Computed values

* C10H15N5O4 (space group P21, No. 4): r2SCAN+rVV10 C46 -7.2 GPa